Computed values

TlAc(PO₄)₂ (R3̄, rhombohedral)
functional: r2SCAN shifted to the HSE06 gap
refractive index n (λ → ∞): 1.85
ε∞: 3.42
n at 589 nm: 1.88
birefringence Δn at long wavelengths: 0.009
optical birefringence at 589 nm: 0.013
constringence: 41

RbMgAlH₆ (Imma, orthorhombic)
functional: r2SCAN shifted to the HSE06 gap
refractive index n (λ → ∞): 1.80
ε∞: 3.24
n at 589 nm: 1.85
birefringence Δn at long wavelengths: 0.015
optical birefringence at 589 nm: 0.015
constringence: 25

ordered YOI₀.₅Br₀.₅ (P4mm, tetragonal)
functional: r2SCAN shifted to the HSE06 gap + SOC
refractive index n (λ → ∞): 2.06
ε∞: 4.24
n at 589 nm: 2.11
birefringence Δn at long wavelengths: 0.109
optical birefringence at 589 nm: 0.120
constringence: 29

RbHgUCl₆ (P3̄1c, trigonal)
functional: r2SCAN+rVV10 shifted to the HSE06 gap
refractive index n (λ → ∞): 2.03
ε∞: 4.10
n at 589 nm: 1.23
birefringence Δn at long wavelengths: 0.080
optical birefringence at 589 nm: 0.554
optical absorption edge at 1 μm⁻¹ (direct transitions only): 1.49 eV

SrCaSmBiO₆ (P1̄, triclinic)
functional: r2SCAN shifted to the HSE06 gap
refractive index n (λ → ∞): 2.00
ε∞: 3.99
n at 589 nm: 2.06
birefringence Δn at long wavelengths: 0.030
optical birefringence at 589 nm: 0.032
constringence: 23

K₂PoTeO₆ (Fm3̄m, cubic)
functional: r2SCAN shifted to the HSE06 gap + SOC
refractive index n (λ → ∞): 2.22
ε∞: 4.92
n at 589 nm: 2.37
optical absorption edge at 1 μm⁻¹ (direct transitions only): 3.14 eV
computed absorption onset relative to the band gap: 1.41 eV
optical absorption edge at 10 μm⁻¹ (direct transitions only): 3.38 eV

PdPS (Pbcn, orthorhombic)
functional: r2SCAN+rVV10 shifted to the HSE06 gap
refractive index n (λ → ∞): 3.30
ε∞: 10.9
n at 589 nm: 4.05
birefringence Δn at long wavelengths: 0.639
optical birefringence at 589 nm: 0.875
optical absorption edge at 1 μm⁻¹ (direct transitions only): 2.00 eV

K2PtO2 (Cmc21)
functional: r2SCAN shifted to the HSE06 gap
refractive index n (λ → ∞): 1.98
ε∞: 3.91
n at 589 nm: 2.03
birefringence Δn at long wavelengths: 0.185
optical birefringence at 589 nm: 0.208
constringence: 27

CsTbTe₄ (P4/nbm, tetragonal)
functional: r2SCAN+rVV10 shifted to the HSE06 gap
refractive index n (λ → ∞): 2.97
ε∞: 8.79
n at 589 nm: 3.97
birefringence Δn at long wavelengths: 0.819
optical birefringence at 589 nm: 1.866
optical absorption edge at 1 μm⁻¹ (direct transitions only): 1.94 eV

K₃CuP₂S₇ (P2₁/c, monoclinic)
functional: r2SCAN+rVV10 shifted to the HSE06 gap
refractive index n (λ → ∞): 2.09
ε∞: 4.37
n at 589 nm: 2.17
birefringence Δn at long wavelengths: 0.096
optical birefringence at 589 nm: 0.125
constringence: 18

C₂₄H₂₀Br₂O₆ (P1̄, triclinic)
functional: r2SCAN+rVV10 shifted to the HSE06 gap
refractive index n (λ → ∞): 1.86
ε∞: 3.47
n at 589 nm: 1.98
birefringence Δn at long wavelengths: 0.370
optical birefringence at 589 nm: 0.472
optical absorption edge at 1 μm⁻¹ (direct transitions only): 2.73 eV

LiHoZrS4 (Imma)
functional: r2SCAN shifted to the HSE06 gap
refractive index n (λ → ∞): 2.46
ε∞: 6.03
n at 589 nm: 2.73
birefringence Δn at long wavelengths: 0.123
optical birefringence at 589 nm: 0.268
optical absorption edge at 1 μm⁻¹ (direct transitions only): 2.25 eV

Ca₂LaPaO₆ (R3, rhombohedral)
functional: r2SCAN shifted to the HSE06 gap
refractive index n (λ → ∞): 1.90
ε∞: 3.61
n at 589 nm: 1.93
birefringence Δn at long wavelengths: 0.017
optical birefringence at 589 nm: 0.017
constringence: 42

SrAcVO₄ (I4mm, tetragonal)
functional: r2SCAN+U shifted to the HSE06 gap
refractive index n (λ → ∞): 2.05
ε∞: 4.22
n at 589 nm: 2.10
birefringence Δn at long wavelengths: 0.048
optical birefringence at 589 nm: 0.060
optical absorption edge at 1 μm⁻¹ (direct transitions only): 3.72 eV

C₄H₁₀N₈O₆ (P1̄, triclinic)
functional: r2SCAN+rVV10 shifted to the HSE06 gap
refractive index n (λ → ∞): 1.80
ε∞: 3.24
n at 589 nm: 1.89
birefringence Δn at long wavelengths: 0.514
optical birefringence at 589 nm: 0.649
constringence: 8.8

YUO₄ (R3̄m, rhombohedral)
functional: r2SCAN+U shifted to the HSE06 gap
refractive index n (λ → ∞): 2.18
ε∞: 4.74
n at 589 nm: 2.24
birefringence Δn at long wavelengths: 0.113
optical birefringence at 589 nm: 0.109
constringence: 20

BiAuSe₂ (R3̄m, rhombohedral)
functional: r2SCAN+rVV10 shifted to the HSE06 gap
refractive index n (λ → ∞): 3.16
ε∞: 10.0
n at 589 nm: 3.95
birefringence Δn at long wavelengths: 0.213
optical birefringence at 589 nm: 0.144
optical absorption edge at 1 μm⁻¹ (direct transitions only): 2.00 eV

ordered LiTa₀.₅Nb₀.₅O₂ (P6̄m2, hexagonal)
functional: r2SCAN shifted to the HSE06 gap
refractive index n (λ → ∞): 2.72
ε∞: 7.39
n at 589 nm: 3.02
birefringence Δn at long wavelengths: 0.892
optical birefringence at 589 nm: 1.244
optical absorption edge at 1 μm⁻¹ (direct transitions only): 2.24 eV

FrLiWO4 (I-4)
functional: r2SCAN+U shifted to the HSE06 gap
refractive index n (λ → ∞): 1.67
ε∞: 2.80
n at 589 nm: 1.70
birefringence Δn at long wavelengths: 0.001
optical birefringence at 589 nm: 0.002
constringence: 44

Tl₃Fe₂S₄ (Pnma, orthorhombic)
functional: r2SCAN shifted to the HSE06 gap
refractive index n (λ → ∞): 2.75
ε∞: 7.56
n at 589 nm: 3.21
birefringence Δn at long wavelengths: 0.231
optical birefringence at 589 nm: 0.430
optical absorption edge at 1 μm⁻¹ (direct transitions only): 2.20 eV

Pr3UO6Cl3 (P63/m)
functional: r2SCAN shifted to the HSE06 gap
refractive index n (λ → ∞): 2.10
ε∞: 4.40
n at 589 nm: 2.16
birefringence Δn at long wavelengths: 0.039
optical birefringence at 589 nm: 0.045
constringence: 24

K₃Ce₂InS₆ (C2/m, monoclinic)
functional: r2SCAN+rVV10 shifted to the HSE06 gap
refractive index n (λ → ∞): 2.05
ε∞: 4.20
n at 589 nm: 2.11
birefringence Δn at long wavelengths: 0.103
optical birefringence at 589 nm: 0.125
optical absorption edge at 1 μm⁻¹ (direct transitions only): 2.58 eV

PbTe₂ (Pa3̄, cubic)
functional: r2SCAN+rVV10 shifted to the HSE06 gap
refractive index n (λ → ∞): 3.52
ε∞: 12.4
n at 589 nm: 3.86
optical absorption edge at 1 μm⁻¹ (direct transitions only): 1.24 eV
computed absorption onset relative to the band gap: 0.59 eV
optical absorption edge at 10 μm⁻¹ (direct transitions only): 1.49 eV

Li₂FeP₂O₇ (C2/c, monoclinic)
functional: r2SCAN+U shifted to the HSE06 gap
refractive index n (λ → ∞): 1.57
ε∞: 2.47
n at 589 nm: 1.59
birefringence Δn at long wavelengths: 0.007
optical birefringence at 589 nm: 0.007
constringence: 60